Computed values

At the r²SCAN level, Zr10Al3Sb3 (P-62m) shows a rigidity modulus of 63 GPa and an elastic modulus (E) of 160 GPa.